DFT results

| crystal | space group | case | theory | theoretical bandgap [eV] |
|---|---|---|---|---|
| BeMgGe2P4 | I-4, #82 | (001)-plane biaxial strain: -3.6%, cell clamped out of plane | HSE06 hybrid DFT | 1.75 |